Task: estimate the ωB97M-V/SMD//B3LYP-D4 result for the aqueous-phase scission of the Si-O linkage by H3PO4 in the Si(CH3)3-OH cluster representing a low-κ SiCOH dielectric (3 further explicit waters, etchant at 1 mol/L, direct path with no adduct) (remark: this method missed its lab check; a structure keeps a stray imaginary mode).
Answer: electronic energy of the transition state relative to the separated reactants (Si-O forms and Si-O breaks) 33.8 kJ/mol

Task: estimate the DD-RSH-CAM result for Mn_i in cubic gallium arsenide (remark: a lower state may be missing; spin-orbit coupling matters here, and is left out; less sure for a partly filled d or f shell; this method missed its lab check).
Answer: charge-state transition level (2+/+) referenced to the VBM 1.57 eV and charge-state transition level (2+/+) under the CBM 0.01 eV

Q: What does rev-vdW-DF2 give for an ordered monolayer of the aminosilane C10H17NSi (O-H* + R-SiMe2(NMe2) → O-SiMe2R* + HNMe2, R = phenyl) on hydroxylated α-quartz SiO2(0001) (9.7 geminal silanols/nm²) (3.25 molecules per nm², 2 per cell) (remark: this kind of calculation missed its lab check; includes a rearrangement of the surface)?
A: The d_SAM (top uncoated-surface atom to top adsorbate atom, excl. H) is 5.9 angstrom.

Task: estimate the spin-polarized r2SCAN+rVV10 on geometries relaxed without spin result for an orthorhombic (Pca2_1) Hf0.5Zr0.5O2(001) ferroelectric capacitor with Ti-terminated TiN(111) electrodes at zero bias (8 cation planes thick, ordered alloy, rock-salt TiN strained to fit the film, abrupt single-domain model, polarization counted from cubic fluorite, with 1 O added for each outermost cation at its top interface, at the top electrode) (remark: the same calculation in r2SCAN+rVV10 missed its lab check; a band edge is near the Fermi level in r2SCAN+rVV10, so carriers may spill into the film; includes any change in the interface's bonding).
Answer: Φn(P away from electrode) − Φn(P toward electrode) 1.18 eV

Q: What does transition-state theory on PBE0-D3(BJ) give for the gas-phase reaction Rh(allyl)3 + NH3 → Rh(allyl)2(NH2) + propene (remark: not checked against measurements; the barrier from the reactants' complex may be much higher)?
A: The log10(k_obs/s⁻¹) under pseudo-first-order conditions, 100 Pa co-reactant, 200 °C is -12.3, the log10(k_obs/s⁻¹) under pseudo-first-order conditions, 100 Pa co-reactant, 300 °C is -9.7 and the log10(k_obs/s⁻¹) under pseudo-first-order conditions, 100 Pa co-reactant, 400 °C is -7.8.

Q: What does binary-encounter-Bethe (BEB) theory on Hartree-Fock orbitals with an ωB97M-V threshold give for gaseous Al(C5Me5)Me (name: methyl(pentamethylcyclopentadienyl)aluminium) (remark: not checked against measurements)?
A: The total electron-impact ionization cross section at 50 eV is 29.0 Å², the total electron-impact ionization cross section at 70 eV is 30.3 Å², the total electron-impact ionization cross section at 100 eV is 29.1 Å², the total electron-impact ionization cross section at 200 eV is 22.7 Å², the total electron-impact ionization cross section at 500 eV is 13.1 Å² and the total electron-impact ionization cross section at 1000 eV is 7.90 Å².

Task: estimate the RPBE//rev-vdW-DF2 result for the reaction (Cp)* → CHCHCHCHCH* on Si-terminated CoSi2(111).
Answer: barrier height from the adsorbed reactant to the transition state 1.00 eV

Task: estimate the ωB97M-V//PBE0-D3(BJ) result for the gas-phase reaction Ga(OEt)3 → Ga(OH)(OEt)2 + C2H4 (remark: not checked against measurements).
Answer: reaction enthalpy ΔHr at T = 298 K 52.7 kJ/mol, reaction Gibbs free energy at 298 K and 1 bar 2 kJ/mol, reaction Gibbs free energy at 500 K and 1 bar -35 kJ/mol and reaction Gibbs free energy at 700 K and 1 bar -73 kJ/mol

Task: estimate the scalar-relativistic r2SCAN result for an isolated system of one neutral niobium atom and one neutral tin atom (lowest electronic state found).
Answer: HOMO level at 0.8 Å separation -3.91 eV, HOMO level at 0.9 Å separation -4.04 eV, HOMO level at 1 Å separation -4.04 eV, HOMO level at 1.1 Å separation -4.50 eV, HOMO level at 1.2 Å separation -4.16 eV and HOMO level at 1.3 Å separation -4.38 eV

Task: estimate the HSE06 (partly with r2SCAN force constants) + T-matrix and Boltzmann transport result for Ge_Mg in rock-salt magnesium oxide (neutral, 1e20 defects/cm³) (remark: the same calculation in r2SCAN missed its lab check).
Answer: average rate of phonon scattering by defects at 2 THz from bond-stiffness changes alone 0.12 ns⁻¹, average rate of phonon scattering by defects at 3 THz from bond-stiffness changes alone 0.72 ns⁻¹, average rate of phonon scattering by defects at 4 THz from bond-stiffness changes alone 3.2 ns⁻¹, average rate of phonon scattering by defects at 6 THz from bond-stiffness changes alone 89 ns⁻¹, average rate of phonon scattering by defects at 8 THz from bond-stiffness changes alone 96 ns⁻¹ and average rate of phonon scattering by defects at 12 THz from bond-stiffness changes alone 130 ns⁻¹

Task: estimate the PBEsol + Boltzmann transport with a constant relaxation time result for La2Ir3Ge5 (Ibam) (r2SCAN structure, axes c < a < b) (remark: the same calculation in r2SCAN missed its lab check on Hall coefficients for a constant mean free path).
Answer: normal Hall coefficient at 295 K (low field along a, negative for n-type conduction) 4.53 ×10⁻¹⁰ m³/C, ordinary low-field Hall coefficient RH for B ∥ b at 295 K (negative for electrons) 1.42 ×10⁻¹⁰ m³/C, ordinary weak-field Hall coefficient at 295 K with the field along the c axis (negative for electron-like carriers) 14.6 ×10⁻¹⁰ m³/C and low-field ordinary Hall constant at 295 K, averaged over field directions (positive if hole-like) 6.84 ×10⁻¹⁰ m³/C

Q: What does PBE0-D3(BJ) give for the gas-phase reaction [GaCl]2 → 2 GaCl?
A: The heat of dissociation at 298 K is 64.5 kJ/mol and the reaction entropy at 298 K and 1 bar is 127 J/(mol K).

Task: estimate the ωB97M-V//ωB97X-D3(BJ) result for gaseous GaMe3(PH3) (name: trimethyl(phosphine)gallium).
Answer: C 2p character of the vertically ionized orbital 75 %, Ga 4p character of the vertically ionized orbital 11 %, H 1s character of the vertically ionized orbital 7 %, C 2s character of the vertically ionized orbital 4 % and root-mean-square orbital radius r_rms of the electron removed by vertical ionization 1.9 angstrom

Task: estimate the RPBE//rev-vdW-DF2 result for the decomposition of surface-bound CH3CH2CH2CH2 to surface-bound CH3CH2CH2CH and hydrogen adatom on Co(0001) (remark: not checked against measurements).
Answer: ΔE of reaction with adsorbates at infinite separation -0.12 eV

Task: estimate the r2SCAN-D4/SMD//B3LYP-D4 result for the aqueous scission of the silicon–oxygen bond in Si(OH)3-OSi(OH)3 (a molecular model for SiO2) by H3PO4 in the presence of H3O⁺ (3 further explicit waters, etchant at 1 mol/L, its parts already together, associative path) (remark: this method missed its lab check; the change with temperature is unreliable).
Answer: log10 of the per-bond transition state theory rate in s⁻¹ at 80 °C with 1 M preformed etchant complex 3.4 and log10 of the per-bond transition state theory rate in s⁻¹ at 160 °C with 1 M preformed etchant complex 3.0

Task: estimate the DD-PBE0 result for oxygen interstitial (O_i) in amorphous In-Ga oxide with In:Ga = 2:1 (at a site where it rests at charge 0 as a peroxide ion, with O bonded to In at 2.14 Å, In at 2.15 Å, and O bonded to In at 2.27 Å, In at 2.28 Å, In at 2.63 Å, Fermi level at the conduction band minimum, against ½O2) (remark: a learned potential made the glass; not checked against measurements, and a related check on crystals missed; one site in one model).
Answer: E_form, charge state -2 -1.18 eV

Q: What does HSE06 on r2SCAN+rVV10 geometries give for B-doped layered hexagonal AlN (8.33% of cation sites, layers held flat) (clamped to the wurtzite phase's (0001) plane at -1% biaxial strain, one quasi-random Al44B4N48 cell) (remark: not checked against measurements)?
A: The energy relative to the wurtzite film is 456.5 meV per formula unit.

Task: estimate the rev-vdW-DF2 result for C6H6 adsorbed on silicon-terminated C54-TiSi2(111) after deposition of 18.4 at./nm² of silicon (1.36 nm² cell) (remark: the surface itself rearranges; the layer rearranges into a lower form than its reference; an adsorbed state may be short-lived; the layer is metastable).
Answer: net atoms-in-molecules (AIM) charge of the adsorbate -1.12 e, work-function difference between the surface with and without the adsorbate -0.40 eV and highest adsorbate normal-mode frequency (harmonic approximation) 3080 cm^-1

Task: estimate the r2SCAN+rVV10 result for TiO2 in the rutile structure ((111) film clamped to the lattice of WO2, space group C2/c, the ideal rutile cell's axes a ≤ b) (remark: not checked against measurements).
Answer: lattice parameter a 4.744 angstrom, lattice constant b 4.744 angstrom, length of lattice vector c 2.927 angstrom, formula unit volume Vfu 32.86 Å³ and max(abs(α − 90°), abs(β − 90°), abs(γ − 90°)) 3.5 °

Q: What does a collision-limit estimate on CCSD(T)//PBE0-D3(BJ) give for the gas-phase reaction BiMe2(SiMe3) → BiMe2 + SiMe3 (remark: not checked against measurements)?
A: The log10 of an upper bound on the high-pressure rate constant in s⁻¹ at 200 °C is -6.6, the log10 of an upper bound on the high-pressure rate constant in s⁻¹ at 300 °C is -2.2 and the log10 of an upper bound on the high-pressure rate constant in s⁻¹ at 400 °C is 0.9.

Q: What does r2SCAN-D4//ωB97X-D3(BJ) give for the gas-phase dissociative electron attachment e⁻ + RuCpCl(CO) → RuCp(CO) + Cl⁻ (remark: not checked against measurements)?
A: The reaction threshold energy from thermochemistry at 0 K is 0.57 eV.

Task: estimate the a mean-field microkinetic model on rev-vdW-DF2 (worse than guessing on published processes) result for thermal AB-cycle ALD of WSi2 (A = W(CO)6, B = SiH3Cl) on Si-terminated tetragonal WSi2(112) (doses: 10 Pa for 2 s then 100 Pa for 10 s, with 5 s purges) (remark: this model missed its lab check; growth from the precursor alone may be false; the model has no sink for the precursor's carbon, so any that stays limits growth; some by-products' volatility is assumed; saturation is unsure, as dense layers rebuild the surface; unlimited, CVD-like growth from an endless supply of gas, off the film's composition, with solid WC favoured).
Answer: net Si GPC at 300 °C 1.7 atoms/nm² and net W GPC at 300 °C 3.4 atoms/nm²

Task: estimate the r2SCAN+rVV10 result for TaCl5 adsorbed on clean Cu(111) (0.88 nm² cell).
Answer: shift in the slab cell's dipole moment caused by adsorption (positive end towards vacuum counted as positive) -0.15 e Å, work-function shift on adsorption 0.33 eV, ΔZPE for adsorption -0.01 eV and ΔS_ads^harm at 250 °C, 1 bar -167 J/(mol K)

Q: What does LAK + defect scattering theory give for interstitial Cl in Hf2Si (I4/mcm) (remark: not checked against measurements)?
A: The isotropic average of the dilute-limit defect resistivity per at.% is 40.2 μΩ cm per at.%.